Simulation summary

Compound, Space group, System, Functional, Remark, Result
A15 Ta3Au, Pm-3n, "Ru substituting for Au, 1 in 8", rev-vdW-DF2, doubtful: it includes the strain energy of another functional's geometry, substitution energy -1.03 eV
BaTiO3, "P21/m, No. 11", "point defect Y_Ba, 1 in 6", BEEF-vdW, -, total magnetic moment per cell 1.001 Bohr magnetons; highest spin magnetic moment among all atomic sites 0.598 Bohr magnetons
La2RuPt3P4, "P-4m2, No. 115", "neutral point defect P_i, 30-atom cell, from the pure elements", PET-OMAD-S (machine-learned potential), -, defect formation enthalpy ΔHf 1.65 eV
eta-Ti3N2(11-20) surface, -, 8.9 Å film, HSE06 hybrid DFT, -, work function 2.94 eV
Mg5Pt3, "P-1, No. 2", "neutral point defect V_Pt (8-fold site), 32-atom cell, Pt-rich", PET-OMat-S (machine-learned potential), -, defect formation enthalpy ΔHf 1.93 eV
ZrTiNb2N4, "P3m1, No. 156", -, DFT (PBEsol), -, bulk modulus K 305 GPa
PbSnSe2, -, "neutral point defect Se_Pb in a sheet, 36-atom cell", rVV10, doubtful, EA 5.26 eV
Hf2TiSiO8, "I-4m2, No. 119", "point defect Al_Si, 1 in 4", DFT-LDA, "doubtful: the moment doesn't fit the electron count, so bands are partly filled on this k-mesh", total magnetic moment per cell 0.690 Bohr magnetons; highest spin magnetic moment among all atomic sites 0.087 Bohr magnetons
Ba4Mg5La, P4/mmm, "neutral H interstitial, 40-atom cell", r2SCAN meta-GGA, -, density of states within about 0.4 eV of the Fermi energy 0.910 states/eV per atom
Nb6VPd, "I4/mmm, No. 139", "point defect Ni_Pd, 1 in 4", DFT (PBEsol), -, density of states within about 0.4 eV of the Fermi energy 1.040 states/eV per atom
Ni2Pd4AgBi, "P4/mmm, No. 123", -, HSE06 hybrid DFT, -, density of states within about 0.4 eV of the Fermi energy 0.277 states/eV per atom; near-EF spin polarization -2.13 %; highest spin magnetic moment among all atomic sites 1.006 Bohr magnetons; ΔE_mix vs. P4/mmm Pd6AgBi and P4/mmm Ni6AgBi -125.7 meV/atom
CaMgIn, P4/nmm, "(100) surface, 4.4 Å film", DFT (PBEsol), -, density of states within about 0.2 eV of the Fermi energy 0.759 states/eV per atom
SrAl4O7, C2/c, "Te substituting for Al (site 1 of 2), 1 in 8", r2SCAN+D3(BJ)-ATM, -, total magnetic moment per cell 1 Bohr magnetons
ZnSiSb2, I-42d, "(110) surface, 12.8 Å film", HSE06 hybrid DFT, -, theoretical E_gap 0.63 eV
Al13Ge2P10Sb5, "P1, No. 1", middle pair, r2SCAN meta-GGA, -, shortest Ge···Ge pair distance d_min 4.631 angstrom
Ba2RhAgN, "P4/mmm, No. 123", -, PBEsol+DMFT, -, maximum PM-phase persistent d-shell moment 0.076 Bohr magnetons; maximum equal-time d-shell moment 1.128 Bohr magnetons; quasiparticle mass renormalisation 1.040